Simulation summary

crystal & system & theory & remark & result \\
\hline
a-InGaZnO (In:Ga:Zn = 2:3:1) & O atom (neighbours Ga at 1.95 Å (which has 4 O), In at 2.09 Å (4 O), In at 2.26 Å (5 O), In at 2.43 Å (6 O); 2.96 Å from the defect) at an O vacancy holding one H (charge +1; as H on metal; the missing O was bonded to 2 In and 2 Ga; nearest metals Ga at 1.9 Å, In at 2.3 Å, Ga at 2.5 Å, In at 2.8 Å and Ga at 3.6 Å) & LAK ΔSCF on r2SCAN geometries & not checked against measurements; a learned potential made the glass; without the cell's charged background, about 0.2 eV higher per unit of positive charge & O 1s binding energy relative to the average for oxygen in the defect-free film 0.70 eV \\
amorphous SiO2 film with Ru(0001) top and bottom electrodes and 1.1 × 10¹⁴ cm⁻² of extra oxygen & O atom (bonded to 1 Si at 1.58 Å and 1 La at 2.25 Å with an angle of 110°; bonded to the added La; 3.5 Å into the amorphous SiO2 from the electrode's outer plane) at La on Si's site (2.8 Å into the amorphous SiO2 from the electrode's outer plane) in a stack & PBEsol ΔSCF on r2SCAN geometries & atoms' shifts narrowly missed their lab check; one small model of the interface & defect-induced shift in the O 1s binding energy of the same atom -1.92 eV; initial-state term of ΔE_B(O 1s) relative to the same atom in the defect-free model -1.40 eV; final-state component of the O 1s CLS vs. the same atom in the defect-free cell -0.52 eV \\
bare hexagonal La2O3(0001) & surface O atom (bonded to 2 La, and to C of the adsorbate; 0.9 Å above the adsorbate-free surface's top heavy atom) beside intact adsorbed HCOOH, coverage 0.83 per nm² & PBEsol ΔSCF on r2SCAN+rVV10 geometries & its lab check passed, but had no case like this; the substrate's O line converged slowly; at best metastable, as a reacted form is lower; a bond of the surface opens; a little less sure, as it converged slowly & ΔBE(O 1s) vs. the substrate peak 1.87 eV \\
amorphous InGaZnO4 with an amorphous HfO2 overlayer & O atom (bonded to 1 H at 0.99 Å, 1 Zn at 1.99 Å and 1 In at 2.02 Å; bonded to the added H; 2.1 Å into the amorphous InGaZnO4 from the interface) at Si on Ga's site with added H (charge +2; 2.6 Å into the amorphous InGaZnO4 from the interface) in a stack & PBEsol ΔSCF on HSE06 geometries & atoms' shifts narrowly missed their lab check; one small model of the interface; includes a wider rearrangement of the stack & defect-induced shift in the O 1s binding energy of the same atom 1.49 eV; initial-state term of ΔE_B(O 1s) relative to the same atom in the defect-free model 0.87 eV; final-state component of the O 1s CLS vs. the same atom in the defect-free cell 0.62 eV \\
a-InGaZnO (In:Ga:Zn = 1:3:6) & O atom (neighbours Zn at 1.93 Å (which has 2 O), Zn at 1.95 Å (4 O), Zn at 1.98 Å (4 O), Zn at 2.04 Å (4 O); 2.88 Å from the defect) at an O vacancy holding one H (charge -1; as H on metal; the missing O was bonded to 1 Ga and 3 Zn; nearest metals Zn at 1.5 Å, Ga at 1.7 Å, Zn at 2.0 Å, Zn at 2.3 Å and Ga at 3.4 Å) & r2SCAN ΔSCF & not checked against measurements; a learned potential made the glass; metals trap two of the electrons, and in HSE06 such forms are almost never as stable as charge +1; without the cell's charged background, about 0.2 eV higher per unit of positive charge & O 1s binding energy relative to the average for oxygen in the defect-free film -0.92 eV \\
amorphous Ga-Zn mixed oxide with a molar Ga-to-Zn ratio of 1:1 & O atom (of a hydroxyl; neighbours Ga at 1.89 Å (which has 4 O), Ga at 2.15 Å (5 O); H at 0.999 Å; 1.0 Å from the defect) at interstitial H (charge +1; as a hydroxyl; nearest metals Ga at 2.4 Å, Zn at 2.6 Å, Zn at 2.6 Å, Ga at 2.6 Å and Zn at 2.7 Å) & LAK ΔSCF on r2SCAN geometries & a learned potential made the glass; without the cell's charged background, about 0.2 eV higher per unit of positive charge & O 1s binding energy relative to the average for oxygen in the defect-free film 1.41 eV \\
orthorhombic Hf0.5Zr0.5O2(100) on amorphous SiO2 & O atom (bonded to 2 Si at 1.69 to 1.74 Å, 1 Hf at 2.58 Å and 1 Zr at 2.61 Å; 3.3 Å from the defect's centre; 0.3 Å into the amorphous SiO2 from the interface) at an O vacancy with added Cl (charge +3; 0.5 Å into the amorphous SiO2 from the interface) in a stack & HSE06 ΔSCF & atoms' shifts narrowly missed their lab check; one small model of the interface; the alloy is an ordered stand-in & defect-induced shift in the O 1s binding energy of the same atom 0.62 eV \\
amorphous SiO2 on amorphous InGaZnO4 (model 2) & O atom (bonded to 1 H at 0.96 Å, 1 Ga at 2.05 Å and 1 In at 2.07 Å; bonded to the added H; 0.9 Å into the amorphous InGaZnO4 from the interface) at interstitial H (charge +1; 0.6 Å into the amorphous InGaZnO4 from the interface) in a stack & PBEsol ΔSCF on HSE06 geometries & atoms' shifts narrowly missed their lab check; one small model of the interface; atoms move off their sites & O 1s core-electron binding energy shift (ΔCEBE), zeroed at the interior average of the amorphous InGaZnO4 film without the defect 1.58 eV; O 1s initial-state shift with respect to the average binding energy in the interior of the amorphous InGaZnO4 without the defect 0.79 eV; core-hole screening part of the oxygen 1s XPS peak shift from the mean position inside the defect-free amorphous InGaZnO4 layer 0.79 eV \\